## FeSc3O6 (space group Ia-3)
r²SCAN+U results
net spin moment: 0.00 Bohr magnetons per atom

## Cs6Te2S (space group P-31m)
HSE06 results
theoretical smallest direct band-gap energy Eg,dir: 2.15 eV